Relaxed structures from a DFT study of these cases:
- the reaction Ga(NH2)2* + F* + NH3(g) → Ga(NH2)3* + HF(g) at a top Ga atom (originally bonded to 5 F) on GaF3(01-12) at its fivefold site
- the reaction Ga(NH2)3* → Ga vacancy + Ga(NH2)3(g) at a top Ga atom (originally bonded to 5 F) on GaF3(01-12) at its fivefold site
- the reaction Ga* + 3 F* → Ga vacancy + GaF3(g) at a top Ga atom (originally bonded to 5 F) on GaF3(01-12) at its fivefold site
- the reaction Ga* + 3 F* + 3 NH3(g) → Ga vacancy + Ga(NH2)3(g) + 3 HF(g) at a top Ga atom (originally bonded to 5 F) on GaF3(01-12) at its fivefold site
- the vacancy left by removing a top Ga atom (originally bonded to 5 F) and 3 F on GaF3(01-12) at its fivefold site
- the etch reaction GaF3(s) + 3 NH3(g) → Ga(NH2)3(g) + 3 HF(g) of bulk GaF3 (R-3c)
- a top Ga atom (originally bonded to 5 F) carrying 2 NH2 (the surface has 2 F fewer) on GaF3(01-12) at its fivefold site
- a top Ga atom (originally bonded to 5 F) carrying 3 NH2 (the surface has 3 F fewer) on GaF3(01-12) at its fivefold site

They can include metastable forms and reference structures, such as a clean host or a free molecule. Learned potentials proposed many of the starting structures, and made any amorphous part.

A slab (F141Ga48H6N3), relaxed in r2SCAN+rVV10 with the first 56 atoms held:
198
Lattice="14.2072 0 0 0.9766 14.1736 0 0 0 30" pbc="T T F"
F 6.819 0.623 6
F 13.922 0.623 6
F 3.511 4.167 6.001
F 10.614 4.166 6
F 7.306 7.71 6
F 14.411 7.71 6
F 3.999 11.253 6
F 11.103 11.253 6
F 2.131 0.551 7.268
F 9.235 0.551 7.268
F 4.355 1.89 7.332
F 11.459 1.89 7.331
F 5.927 4.095 7.269
F 13.031 4.095 7.268
F 1.047 5.433 7.332
F 8.151 5.433 7.331
F 2.62 7.638 7.269
F 9.723 7.638 7.268
F 4.843 8.977 7.332
F 11.947 8.977 7.331
F 6.415 11.182 7.269
F 13.519 11.181 7.269
F 1.536 12.52 7.332
F 8.639 12.52 7.331
Ga 0.254 0.226 7.605
Ga 7.357 0.226 7.605
Ga 4.05 3.77 7.606
Ga 11.153 3.77 7.605
Ga 0.742 7.313 7.606
Ga 7.846 7.313 7.605
Ga 4.538 10.857 7.606
Ga 11.642 10.857 7.605
Ga 3.792 0.278 8.02
Ga 10.896 0.278 8.02
Ga 0.484 3.821 8.02
Ga 7.588 3.821 8.02
Ga 4.28 7.365 8.02
Ga 11.384 7.365 8.02
Ga 0.973 10.908 8.02
Ga 8.076 10.908 8.02
F 7.137 2.047 8.249
F 14.241 2.047 8.249
F 2.252 3.317 8.225
F 9.355 3.317 8.225
F 3.829 5.591 8.25
F 10.933 5.591 8.249
F 6.048 6.86 8.226
F 13.151 6.86 8.225
F 7.626 9.134 8.249
F 14.729 9.134 8.25
F 2.74 10.403 8.226
F 9.844 10.403 8.225
F 4.318 12.678 8.249
F 11.421 12.678 8.249
F 6.536 13.947 8.225
F 13.639 13.947 8.225
F 4.569 3.444 9.465
F 11.68 3.441 9.458
F 1.238 7.01 9.495
F 8.371 6.989 9.458
F 5.067 10.532 9.46
F 12.17 10.531 9.465
F 1.754 14.07 9.462
F 8.86 14.078 9.464
F 3.423 0.882 9.709
F 10.525 0.876 9.71
F 7.205 4.42 9.708
F 14.319 4.432 9.71
F 3.897 7.967 9.708
F 11.029 7.963 9.717
F 7.714 11.513 9.71
F 14.82 11.487 9.722
F 1.012 2.234 10.848
F 9.558 4.425 10.836
F 6.259 7.975 10.817
F 5.777 0.891 10.858
F 12.878 0.883 10.858
F 8.118 2.246 10.871
F 2.461 4.426 10.867
F 4.802 5.779 10.867
F 11.918 5.781 10.876
F 13.358 7.97 10.895
F 1.511 9.321 10.922
F 8.616 9.331 10.868
F 2.959 11.513 10.861
F 10.068 11.518 10.86
F 5.311 12.875 10.857
F 12.408 12.867 10.874
Ga 0.476 0.46 11.215
Ga 7.58 0.469 11.215
Ga 4.265 4.008 11.218
Ga 11.361 4.008 11.203
Ga 8.054 7.558 11.208
Ga 4.765 11.1 11.209
Ga 11.87 11.089 11.218
Ga 0.945 7.563 11.273
Ga 4.035 0.471 11.476
Ga 11.138 0.467 11.477
Ga 0.71 3.999 11.466
Ga 7.82 4.021 11.475
Ga 4.52 7.563 11.466
Ga 11.611 7.551 11.503
Ga 1.222 11.1 11.504
Ga 8.325 11.103 11.477
F 2.227 0.05 11.822
F 9.329 0.051 11.826
F 3.733 2.3 11.838
F 10.837 2.296 11.831
F 6.01 3.6 11.832
F 13.108 3.592 11.819
F 7.522 5.847 11.829
F 2.709 7.107 11.818
F 9.798 7.122 11.801
F 4.243 9.39 11.832
F 6.515 10.685 11.819
F 13.613 10.684 11.844
F 0.915 12.93 11.836
F 8.029 12.932 11.837
F 0.446 5.832 11.883
F 11.331 9.388 11.853
F 0.121 1.101 12.98
F 7.222 1.107 12.984
F 3.898 4.639 13.011
F 10.967 4.636 12.963
F 7.67 8.201 12.97
F 11.509 11.729 12.994
F 4.406 11.756 12.971
F 14.761 8.178 13.066
F 4.581 0.128 13.225
F 11.682 0.118 13.23
F 1.253 3.646 13.207
F 8.355 3.687 13.229
F 5.144 7.192 13.175
F 8.886 10.764 13.226
F 12.14 7.21 13.254
F 1.764 10.767 13.251
H 2.137 6.024 13.729
F 3.076 8.203 14.226
F 10.027 8.111 14.302
F 9.608 1.035 14.446
F 4.896 2.425 14.416
F 11.988 2.427 14.433
F 13.326 4.611 14.439
F 6.827 11.73 14.362
F 2.047 13.063 14.444
F 2.507 1.015 14.468
F 6.289 4.556 14.472
F 8.603 5.999 14.496
F 5.441 9.592 14.488
F 13.886 11.6 14.522
F 9.188 13.083 14.475
Ga 11.537 4.201 14.644
N 1.692 6.025 14.646
F 12.43 9.53 14.633
Ga 5.044 11.394 14.644
Ga 0.704 0.686 14.668
Ga 7.809 0.703 14.669
Ga 4.5 4.205 14.696
Ga 8.238 7.804 14.668
Ga 12.071 11.338 14.684
Ga 0.954 7.801 14.851
Ga 4.729 7.847 14.983
Ga 4.32 0.7 15.092
Ga 11.411 0.682 15.085
Ga 8.083 4.218 15.105
Ga 0.961 4.254 15.082
Ga 1.518 11.28 15.144
Ga 8.584 11.326 15.078
Ga 11.729 7.723 15.153
F 9.906 3.693 15.336
H 2.483 6.049 15.29
F 6.172 0.247 15.365
F 13.263 0.259 15.368
F 0.543 2.39 15.389
F 7.619 2.369 15.436
F 2.88 3.747 15.436
F 11.244 5.833 15.425
F 4.369 5.92 15.408
F 6.573 7.409 15.375
F 8.131 9.479 15.425
F 10.422 10.917 15.396
F 3.444 10.989 15.41
F 11.933 13.014 15.443
F 4.891 13.046 15.454
N 13.521 7.328 15.808
N 1.367 9.411 15.82
H 13.591 6.343 16.073
H 2.305 9.264 16.212
F 4.188 8.33 16.594
H 0.759 9.519 16.629
F 3.993 1.312 16.69
F 11.065 1.273 16.686
F 0.419 4.706 16.713
F 7.758 4.778 16.72
H 13.499 7.813 16.704
F 11.004 8.274 16.67
F 8.151 11.877 16.673
F 1.181 12.04 16.701

A slab (F141Ga48H6N3), relaxed in r2SCAN+rVV10 with the first 56 atoms held:
198
Lattice="14.2072 0 0 0.9766 14.1736 0 0 0 30" pbc="T T F"
F 6.819 0.623 6
F 13.922 0.623 6
F 3.511 4.167 6.001
F 10.614 4.166 6
F 7.306 7.71 6
F 14.411 7.71 6
F 3.999 11.253 6
F 11.103 11.253 6
F 2.131 0.551 7.268
F 9.235 0.551 7.268
F 4.355 1.89 7.332
F 11.459 1.89 7.331
F 5.927 4.095 7.269
F 13.031 4.095 7.268
F 1.047 5.433 7.332
F 8.151 5.433 7.331
F 2.62 7.638 7.269
F 9.723 7.638 7.268
F 4.843 8.977 7.332
F 11.947 8.977 7.331
F 6.415 11.182 7.269
F 13.519 11.181 7.269
F 1.536 12.52 7.332
F 8.639 12.52 7.331
Ga 0.254 0.226 7.605
Ga 7.357 0.226 7.605
Ga 4.05 3.77 7.606
Ga 11.153 3.77 7.605
Ga 0.742 7.313 7.606
Ga 7.846 7.313 7.605
Ga 4.538 10.857 7.606
Ga 11.642 10.857 7.605
Ga 3.792 0.278 8.02
Ga 10.896 0.278 8.02
Ga 0.484 3.821 8.02
Ga 7.588 3.821 8.02
Ga 4.28 7.365 8.02
Ga 11.384 7.365 8.02
Ga 0.973 10.908 8.02
Ga 8.076 10.908 8.02
F 7.137 2.047 8.249
F 14.241 2.047 8.249
F 2.252 3.317 8.225
F 9.355 3.317 8.225
F 3.829 5.591 8.25
F 10.933 5.591 8.249
F 6.048 6.86 8.226
F 13.151 6.86 8.225
F 7.626 9.134 8.249
F 14.729 9.134 8.25
F 2.74 10.403 8.226
F 9.844 10.403 8.225
F 4.318 12.678 8.249
F 11.421 12.678 8.249
F 6.536 13.947 8.225
F 13.639 13.947 8.225
F 4.569 3.456 9.479
F 11.682 3.452 9.463
F 1.231 7.013 9.49
F 8.355 6.99 9.477
F 12.16 10.528 9.463
F 5.043 10.557 9.476
F 1.756 14.071 9.456
F 8.859 14.074 9.465
F 3.432 0.873 9.716
F 10.522 0.885 9.708
F 7.229 4.416 9.716
F 14.325 4.439 9.704
F 3.911 7.921 9.71
F 11.032 7.947 9.727
F 7.72 11.509 9.709
F 14.783 11.535 9.691
F 12.873 0.903 10.846
F 1.02 2.233 10.808
F 10.051 11.503 10.849
F 5.78 0.877 10.873
F 8.14 2.23 10.872
F 2.485 4.429 10.9
F 9.577 4.436 10.853
F 4.824 5.768 10.945
F 11.932 5.793 10.892
F 6.249 7.958 10.937
F 13.361 8 10.921
F 1.479 9.349 10.859
F 8.608 9.305 10.889
F 2.945 11.571 10.851
F 5.309 12.871 10.875
F 12.397 12.877 10.866
Ga 0.473 0.473 11.203
Ga 7.582 0.456 11.22
Ga 11.376 4.015 11.215
Ga 8.071 7.536 11.235
Ga 11.851 11.097 11.212
Ga 4.287 3.982 11.251
Ga 0.942 7.59 11.259
Ga 4.736 11.11 11.261
Ga 0.72 3.988 11.447
Ga 1.197 11.135 11.436
Ga 4.034 0.45 11.491
Ga 11.138 0.477 11.474
Ga 7.845 3.998 11.484
Ga 4.5 7.556 11.487
Ga 11.623 7.558 11.522
Ga 8.31 11.09 11.481
F 4.103 9.38 11.71
F 9.332 0.048 11.828
F 2.215 0.06 11.832
F 10.839 2.307 11.839
F 6.044 3.557 11.821
F 13.119 3.589 11.816
F 0.439 5.832 11.846
F 2.692 7.106 11.795
F 9.818 7.12 11.847
F 6.508 10.656 11.778
F 13.596 10.691 11.809
F 8.03 12.92 11.848
F 15.087 12.959 11.814
F 3.744 2.275 11.853
F 7.544 5.826 11.855
F 11.319 9.388 11.857
F 0.109 1.135 12.965
F 7.228 1.099 12.992
F 11.02 4.663 12.986
F 7.694 8.148 13.022
F 4.466 11.734 13.036
F 11.472 11.748 12.974
F 3.964 4.539 13.063
F 0.749 8.171 13.082
F 4.579 0.104 13.245
F 11.688 0.138 13.23
F 1.256 3.572 13.167
F 8.43 3.67 13.231
F 8.878 10.725 13.224
F 1.756 10.821 13.157
F 4.778 7.181 13.32
F 12.237 7.232 13.264
H 1.874 5.897 13.351
F 5.293 9.508 13.822
F 13.853 11.766 14.348
F 11.991 2.453 14.447
F 6.351 4.489 14.392
N 1.822 5.949 14.361
F 10.142 8.076 14.395
F 6.826 11.582 14.425
F 9.195 13.05 14.436
F 2.042 13.135 14.405
F 2.518 1.018 14.494
F 9.61 1.018 14.451
F 4.96 2.334 14.538
F 13.411 4.608 14.473
F 12.489 9.572 14.545
F 8.624 5.998 14.564
Ga 7.809 0.663 14.671
Ga 0.704 0.762 14.654
Ga 11.607 4.241 14.665
H 2.792 5.926 14.667
Ga 8.351 7.797 14.691
Ga 12.076 11.363 14.654
Ga 4.572 4.111 14.765
Ga 5.047 11.179 14.779
Ga 1.237 7.728 14.881
Ga 1.078 4.265 15.046
Ga 4.895 8.166 15.025
Ga 1.433 11.404 14.986
Ga 4.314 0.568 15.119
Ga 11.414 0.692 15.085
Ga 8.103 4.174 15.104
Ga 8.599 11.309 15.086
Ga 11.966 7.764 15.158
F 3.248 10.848 15.216
F 0.971 9.59 15.281
F 6.186 0.161 15.375
F 13.276 0.293 15.367
F 0.538 2.436 15.414
F 2.888 3.627 15.401
F 9.956 3.779 15.37
F 6.567 7.458 15.37
F 10.446 10.891 15.367
F 7.66 2.325 15.455
F 11.425 5.888 15.462
F 8.187 9.438 15.47
F 4.851 12.904 15.454
F 11.93 13.022 15.453
F 4.441 5.709 15.604
N 13.802 7.406 15.846
N 3.12 8.057 15.781
F 5.329 9.82 16.126
H 13.838 6.456 16.229
H 3.029 8.927 16.306
H 3.19 7.305 16.469
F 1.112 11.919 16.628
F 3.978 1.128 16.734
F 11.074 1.282 16.687
F 7.691 4.727 16.706
F 0.657 4.848 16.676
H 13.781 8.02 16.662
F 11.308 8.337 16.693
F 8.258 11.885 16.693

A slab (F141Ga48H6N3), relaxed in r2SCAN+rVV10 with the first 56 atoms held:
198
Lattice="14.2072 0 0 0.9766 14.1736 0 0 0 30" pbc="T T F"
F 6.819 0.623 6
F 13.922 0.623 6
F 3.511 4.167 6.001
F 10.614 4.166 6
F 7.306 7.71 6
F 14.411 7.71 6
F 3.999 11.253 6
F 11.103 11.253 6
F 2.131 0.551 7.268
F 9.235 0.551 7.268
F 4.355 1.89 7.332
F 11.459 1.89 7.331
F 5.927 4.095 7.269
F 13.031 4.095 7.268
F 1.047 5.433 7.332
F 8.151 5.433 7.331
F 2.62 7.638 7.269
F 9.723 7.638 7.268
F 4.843 8.977 7.332
F 11.947 8.977 7.331
F 6.415 11.182 7.269
F 13.519 11.181 7.269
F 1.536 12.52 7.332
F 8.639 12.52 7.331
Ga 0.254 0.226 7.605
Ga 7.357 0.226 7.605
Ga 4.05 3.77 7.606
Ga 11.153 3.77 7.605
Ga 0.742 7.313 7.606
Ga 7.846 7.313 7.605
Ga 4.538 10.857 7.606
Ga 11.642 10.857 7.605
Ga 3.792 0.278 8.02
Ga 10.896 0.278 8.02
Ga 0.484 3.821 8.02
Ga 7.588 3.821 8.02
Ga 4.28 7.365 8.02
Ga 11.384 7.365 8.02
Ga 0.973 10.908 8.02
Ga 8.076 10.908 8.02
F 7.137 2.047 8.249
F 14.241 2.047 8.249
F 2.252 3.317 8.225
F 9.355 3.317 8.225
F 3.829 5.591 8.25
F 10.933 5.591 8.249
F 6.048 6.86 8.226
F 13.151 6.86 8.225
F 7.626 9.134 8.249
F 14.729 9.134 8.25
F 2.74 10.403 8.226
F 9.844 10.403 8.225
F 4.318 12.678 8.249
F 11.421 12.678 8.249
F 6.536 13.947 8.225
F 13.639 13.947 8.225
F 4.565 3.449 9.477
F 11.65 3.466 9.474
F 1.237 7.019 9.497
F 8.366 6.993 9.461
F 5.061 10.528 9.462
F 12.171 10.534 9.464
F 1.76 14.056 9.458
F 8.862 14.078 9.464
F 3.426 0.874 9.713
F 10.526 0.875 9.707
F 7.208 4.414 9.714
F 14.32 4.458 9.688
F 3.892 7.966 9.706
F 11.033 7.961 9.717
F 7.707 11.513 9.71
F 14.82 11.474 9.73
F 1.041 2.218 10.824
F 6.248 7.973 10.816
F 5.783 0.886 10.862
F 12.892 0.869 10.852
F 8.124 2.248 10.879
F 2.469 4.408 10.874
F 9.553 4.437 10.855
F 4.804 5.772 10.886
F 11.922 5.781 10.933
F 13.366 7.973 10.925
F 8.607 9.335 10.873
F 2.948 11.501 10.87
F 10.061 11.529 10.852
F 5.305 12.865 10.857
F 12.419 12.87 10.863
F 1.494 9.306 10.974
Ga 0.486 0.451 11.206
Ga 7.59 0.47 11.216
Ga 4.271 3.999 11.244
Ga 8.044 7.56 11.212
Ga 4.759 11.092 11.211
Ga 11.862 11.101 11.213
Ga 11.348 4.007 11.253
Ga 0.949 7.539 11.291
Ga 0.705 3.981 11.416
Ga 4.044 0.461 11.478
Ga 11.144 0.468 11.468
Ga 7.824 4.024 11.489
Ga 4.512 7.557 11.461
Ga 11.601 7.564 11.5
Ga 1.212 11.096 11.517
Ga 8.32 11.107 11.477
F 13.118 3.499 11.714
F 2.231 0.042 11.828
F 9.337 0.037 11.823
F 3.737 2.285 11.846
F 10.818 2.276 11.827
F 6.018 3.595 11.848
F 0.468 5.803 11.847
F 7.511 5.852 11.836
F 2.713 7.099 11.818
F 9.788 7.134 11.804
F 4.228 9.385 11.836
F 11.312 9.409 11.835
F 6.509 10.683 11.822
F 0.923 12.929 11.85
F 8.025 12.935 11.839
F 13.602 10.694 11.857
F 0.154 1.119 12.981
F 7.238 1.111 12.985
F 3.911 4.608 13.047
F 10.938 4.563 13.016
F 7.631 8.21 12.968
F 4.39 11.746 12.974
F 11.5 11.772 12.983
F 0.568 8.041 13.139
F 4.583 0.094 13.224
F 11.729 0.139 13.219
F 1.233 3.643 13.185
F 5.098 7.218 13.192
F 8.888 10.776 13.228
F 8.348 3.697 13.253
F 12.118 7.307 13.256
F 1.744 10.739 13.27
F 13.276 4.87 13.827
H 2.166 5.742 14.241
F 2.926 7.982 14.314
F 9.976 8.196 14.276
F 9.648 1.067 14.406
F 4.955 2.375 14.379
F 12.091 2.49 14.37
F 6.81 11.682 14.365
F 2.059 13.048 14.434
F 2.53 1.013 14.501
F 8.583 6.034 14.507
F 5.332 9.557 14.473
F 13.889 11.651 14.517
F 9.211 13.097 14.46
F 6.313 4.536 14.568
F 12.421 9.609 14.602
Ga 5.023 11.377 14.647
Ga 0.745 0.669 14.653
Ga 7.85 0.721 14.663
Ga 4.531 4.159 14.742
Ga 11.665 4.284 14.739
Ga 8.201 7.831 14.669
Ga 12.066 11.42 14.677
Ga 0.481 4.216 14.872
Ga 0.972 7.759 14.934
Ga 11.456 0.77 15.041
N 1.522 5.829 15.031
Ga 4.68 7.791 15.01
Ga 4.371 0.691 15.093
Ga 8.158 4.225 15.128
Ga 11.681 7.839 15.113
Ga 8.584 11.346 15.076
Ga 1.499 11.276 15.151
F 11.203 5.967 15.338
F 6.219 0.234 15.359
F 13.313 0.316 15.378
F 0.601 2.433 15.387
F 9.994 3.74 15.356
F 4.345 5.929 15.395
F 6.545 7.431 15.396
F 8.1 9.505 15.436
F 3.419 10.996 15.425
F 10.429 10.976 15.405
F 11.96 13.094 15.434
F 7.691 2.367 15.465
F 4.908 13.033 15.451
F 3.018 3.718 15.565
H 2.154 5.719 15.826
N 13.46 7.41 15.833
N 1.352 9.413 15.864
F 13.165 4.267 16.075
H 13.388 6.436 16.12
H 2.29 9.289 16.264
F 11.123 1.361 16.644
F 4.135 8.351 16.598
F 10.979 8.388 16.647
F 4.057 1.261 16.708
H 13.416 7.926 16.71
H 0.741 9.543 16.668
F 8.156 11.915 16.665
F 1.166 12.053 16.703
F 7.85 4.775 16.752

A slab (F141Ga48H6N3), relaxed in r2SCAN+rVV10 with the first 56 atoms held:
198
Lattice="14.2072 0 0 0.9766 14.1736 0 0 0 30" pbc="T T F"
F 6.819 0.623 6
F 13.922 0.623 6
F 3.511 4.167 6.001
F 10.614 4.166 6
F 7.306 7.71 6
F 14.411 7.71 6
F 3.999 11.253 6
F 11.103 11.253 6
F 2.131 0.551 7.268
F 9.235 0.551 7.268
F 4.355 1.89 7.332
F 11.459 1.89 7.331
F 5.927 4.095 7.269
F 13.031 4.095 7.268
F 1.047 5.433 7.332
F 8.151 5.433 7.331
F 2.62 7.638 7.269
F 9.723 7.638 7.268
F 4.843 8.977 7.332
F 11.947 8.977 7.331
F 6.415 11.182 7.269
F 13.519 11.181 7.269
F 1.536 12.52 7.332
F 8.639 12.52 7.331
Ga 0.254 0.226 7.605
Ga 7.357 0.226 7.605
Ga 4.05 3.77 7.606
Ga 11.153 3.77 7.605
Ga 0.742 7.313 7.606
Ga 7.846 7.313 7.605
Ga 4.538 10.857 7.606
Ga 11.642 10.857 7.605
Ga 3.792 0.278 8.02
Ga 10.896 0.278 8.02
Ga 0.484 3.821 8.02
Ga 7.588 3.821 8.02
Ga 4.28 7.365 8.02
Ga 11.384 7.365 8.02
Ga 0.973 10.908 8.02
Ga 8.076 10.908 8.02
F 7.137 2.047 8.249
F 14.241 2.047 8.249
F 2.252 3.317 8.225
F 9.355 3.317 8.225
F 3.829 5.591 8.25
F 10.933 5.591 8.249
F 6.048 6.86 8.226
F 13.151 6.86 8.225
F 7.626 9.134 8.249
F 14.729 9.134 8.25
F 2.74 10.403 8.226
F 9.844 10.403 8.225
F 4.318 12.678 8.249
F 11.421 12.678 8.249
F 6.536 13.947 8.225
F 13.639 13.947 8.225
F 4.58 3.437 9.464
F 11.643 3.466 9.488
F 1.235 7.039 9.503
F 8.357 6.989 9.464
F 5.064 10.531 9.464
F 12.17 10.534 9.466
F 1.761 14.067 9.464
F 8.86 14.077 9.466
F 3.428 0.868 9.716
F 10.529 0.871 9.71
F 7.225 4.412 9.717
F 14.317 4.421 9.694
F 3.913 7.979 9.701
F 10.957 7.972 9.694
F 7.707 11.509 9.713
F 14.816 11.509 9.719
F 6.25 7.988 10.821
F 13.304 7.964 10.836
F 5.783 0.879 10.865
F 12.894 0.872 10.857
F 1.055 2.224 10.864
F 8.13 2.243 10.887
F 2.48 4.398 10.857
F 9.563 4.438 10.901
F 4.839 5.769 10.855
F 11.894 5.778 10.913
F 8.604 9.333 10.882
F 1.518 9.354 10.907
F 2.965 11.53 10.87
F 10.059 11.528 10.857
F 5.313 12.86 10.876
F 12.423 12.866 10.868
Ga 0.488 0.461 11.214
Ga 7.591 0.468 11.219
Ga 4.282 4.002 11.219
Ga 8.033 7.556 11.212
Ga 4.766 11.085 11.216
Ga 11.86 11.102 11.213
Ga 11.366 4.001 11.28
Ga 0.958 7.569 11.299
Ga 0.721 3.992 11.444
Ga 11.565 7.563 11.445
Ga 4.044 0.461 11.483
Ga 11.145 0.468 11.472
Ga 7.828 4.02 11.496
Ga 4.522 7.543 11.46
Ga 1.232 11.12 11.49
Ga 8.319 11.106 11.481
F 2.232 0.039 11.832
F 9.337 0.029 11.821
F 3.749 2.286 11.844
F 10.818 2.274 11.838
F 13.134 3.503 11.754
F 6.026 3.583 11.84
F 0.44 5.793 11.789
F 7.502 5.85 11.841
F 2.744 7.079 11.779
F 9.766 7.143 11.82
F 4.232 9.378 11.843
F 11.31 9.407 11.826
F 6.511 10.678 11.831
F 8.027 12.931 11.845
F 13.613 10.689 11.852
F 0.925 12.933 11.858
F 0.152 1.111 12.992
F 7.225 1.104 12.99
F 3.94 4.64 12.996
F 7.629 8.211 12.979
F 4.372 11.721 12.985
F 11.503 11.761 12.988
F 11.018 4.573 13.054
N 14.629 8.044 13.123
H 14.39 9.035 13.124
F 4.575 0.085 13.234
F 11.726 0.125 13.217
F 1.28 3.741 13.232
F 5.13 7.205 13.199
F 12.001 7.276 13.24
H 13.721 7.584 13.181
F 8.879 10.773 13.239
F 8.345 3.691 13.264
F 1.684 10.71 13.274
F 13.374 4.914 13.907
F 2.968 7.903 14.276
F 9.628 1.055 14.379
F 4.884 2.375 14.398
F 12.068 2.474 14.363
F 9.948 8.191 14.407
F 6.78 11.672 14.358
F 2.505 0.948 14.503
F 8.569 6.026 14.494
F 5.329 9.525 14.505
F 12.329 9.569 14.505
F 1.999 13.006 14.464
F 9.184 13.086 14.487
F 6.279 4.502 14.591
F 13.851 11.555 14.608
Ga 0.712 0.642 14.67
Ga 7.835 0.716 14.669
Ga 4.474 4.159 14.69
Ga 8.162 7.812 14.68
Ga 4.998 11.347 14.657
Ga 12.016 11.392 14.698
Ga 11.742 4.291 14.792
Ga 1.137 7.726 14.859
Ga 11.432 0.773 15.034
Ga 0.585 4.24 14.96
Ga 4.701 7.746 15.024
Ga 4.339 0.662 15.099
Ga 8.163 4.215 15.131
Ga 8.544 11.334 15.083
Ga 11.666 7.837 15.167
Ga 1.473 11.225 15.214
F 6.193 0.244 15.365
F 13.279 0.299 15.395
F 0.602 2.407 15.377
F 2.855 3.767 15.393
F 10.018 3.792 15.356
F 4.297 5.887 15.416
F 11.281 5.998 15.399
F 6.534 7.377 15.44
F 8.037 9.494 15.435
F 3.388 10.927 15.414
F 10.388 10.952 15.435
F 11.93 13.08 15.415
F 7.702 2.358 15.479
F 13.456 7.468 15.531
F 4.882 12.998 15.47
N 1.304 5.913 15.669
H 2.276 5.736 15.923
N 1.287 9.344 15.905
F 13.153 4.156 16.103
H 2.152 9.259 16.449
H 0.79 6.027 16.544
F 11.059 1.331 16.639
F 4.101 8.287 16.596
H 14.74 9.389 16.589
F 4.013 1.272 16.699
F 7.843 4.782 16.746
F 11.21 8.449 16.742
F 8.099 11.892 16.672
F 1.196 12.019 16.762
